crystal, space group, case, method, remark, result, experimental value
monoclinic Ca8Ga2Si (100) surface, No. 12, 8.5 Å slab, DFT (PBEsol), -, surface energy 0.77 J/m², -
monoclinic ScHf3Te8, No. 12, "neutral N at an interstitial site, 24-atom cell, chemical potentials of the pure elements", optB88-vdW, doubtful: it includes the strain energy of another functional's geometry, E_form 0.10 eV, -
hexagonal TiZr8, No. 191, -, r2SCAN meta-GGA, -, formation energy per atom 0.02 eV atom⁻¹, -
La2Au4GaSi3, P-4m2, -, MS-PBEl, -, DOS within ~0.4 eV of EF 0.346 states/eV per atom, -
monoclinic Si2CN4, No. 7, "Mg-for-Si substitution, 1 of 8 replaced", B1WC, -, computed widest band gap in the vicinity of the Fermi level 4.780 eV; computed energy gap between occupied and unoccupied states 0.534 eV; M_tot per cell 2 Bohr magnetons; highest spin moment of any atom 0.325 Bohr magnetons, -
UWB4, Cmmm, "neutral O interstitial, 24-atom cell, from the pure elements", HSE06 hybrid DFT, doubtful: it includes the strain energy of another functional's geometry, E_form 0.13 eV, -
monoclinic Pd5AuAl6, No. 10, "neutral Al-site vacancy (next to 6 Al, 2 Au and 6 Pd), 24-atom cell, chemical potentials of the pure elements", SCAN, doubtful: it includes the strain energy of another functional's geometry, E_form 1.79 eV, -
Au3Ag2In2, C2/m, -, MACE-MPA-0 (machine-learned potential), -, formation energy per atom -0.10 eV atom⁻¹, -
orthorhombic calcium fluoride, -, -, RS-DDH, -, computed widest band gap in the vicinity of the Fermi level 12.63 eV; computed energy gap between occupied and unoccupied states 12.63 eV, CaF2 (Fm-3m): band gap = 12.1 eV (bulk)
rhombohedral V3Ru2Ga2 (10-11) surface, No. 166, 10.7 Å slab, DFT-LDA, -, vacuum work function 4.83 eV, -
hexagonal ordered Hf0.25Zr0.5Ti0.25N (11-20) surface, No. 187, 4.6 Å slab, HISS, doubtful: it includes the strain energy of another functional's geometry, surface energy 2.61 J/m², -
orthorhombic IrPTe (001) surface, No. 61, 18.3 Å slab, r2SCAN+SOC, -, E_vac − E_VBM 4.98 eV, -
tetragonal HfGeS (100) surface, No. 129, 5.4 Å slab, DFT (PBEsol), -, DOS within ~0.2 eV of EF 0.649 states/eV per atom, -
rhombohedral Cu17In2, No. 166, "Li-for-Cu substitution (14-fold site), 1 of 34 replaced", BEEF-vdW, -, DOS within ~0.4 eV of EF 0.331 states/eV per atom, -
orthorhombic lithium manganese phosphate, No. 63, "Al-for-Mn substitution, 1 of 4 replaced", BEEF-vdW, not the ground state, M_tot per cell 14 Bohr magnetons; highest spin moment of any atom 4.294 Bohr magnetons, -
tetragonal magnesium orthotitanate, -, "Zr-for-Ti substitution, 1 of 4 replaced", LAK, doubtful: it includes the strain energy of another functional's geometry, energy of substitution -0.32 eV, -